First-principles data

formula; space group; functional; remark; ω_max(Γ) [1/cm]
BaSr2La; P4/mmm; r²SCAN; without LO-TO splitting; 102